| formula | space group | theory | result |
|---|---|---|---|
| Pt2ZnO6 | P-31m, trigonal | r2SCAN meta-GGA | Pt–O nearest-neighbor distance 1.98 Å; Zn–O nearest-neighbor distance 2.11 Å |
| Ga3PtBa | Cmcm, orthorhombic | r2SCAN meta-GGA | N(EF) including spin-orbit coupling 0.35 per eV per atom |
| In2PbBr6 | R3, rhombohedral | r²SCAN+rVV10 | Pb 6s PDOS per atom integrated over occupied states 2.0; centre of gravity of the occupied Pb 6s states with respect to the top of the valence band -7.28 eV; Pb 6p PDOS per atom integrated over occupied states 1.3; In 5s PDOS per atom integrated over occupied states 1.4; centre of gravity of the occupied In 5s states with respect to the top of the valence band -3.21 eV; In 5p PDOS per atom integrated over occupied states 1.2 |
| LaY2Cu3 | P4/mmm | r2SCAN meta-GGA | CIE 1976 lightness 71; CIELAB a* 8; b* (CIELAB color) -2; CIELAB chroma C* 9 |
| AuV6Si | Pm-3, cubic | r2SCAN meta-GGA | μ0M 0.35 T; spin polarisation at the Fermi level -2 % |
| AgMnPtO6 | C2/c | r2SCAN meta-GGA | N(EF) 0.53 per eV per atom |
| VInMg2N4 | Pmn2_1, orthorhombic | r2SCAN meta-GGA | In 5s PDOS per atom integrated over occupied states 0.8; centre of gravity of the occupied In 5s states with respect to the top of the valence band -6.44 eV; In 5p PDOS per atom integrated over occupied states 1.0; centre of gravity of the occupied In 5p states with respect to the top of the valence band -2.86 eV; V 3d PDOS per atom integrated over occupied states 3.1; centre of gravity of the occupied V 3d states with respect to the top of the valence band -2.60 eV |
| Sr2NiB10 | Pbam | r2SCAN meta-GGA | ΔHf -0.44 eV per atom |